crystal & symmetry & theory & result \\
\hline
RuSi$_3$ & P$\bar{1}$, triclinic & r2SCAN & atomic volume 15 Å^3/atom \\
Cu$_3$LaO$_6$ & R3m, rhombohedral & r2SCAN & net magnetic moment μ 0.0 μB/atom \\